We ran HISS on an S vacancy near the interface of amorphous HfO2 on monolayer MoS2 (1.5 Å into the monolayer MoS2 from interface 1, at a site bonded to 3 Mo) (remark: one site in one model; the same calculation in HSE06 missed its lab check) and found that its (+1/0) charge transition level above the VBM of monolayer MoS2 is 0.22 eV.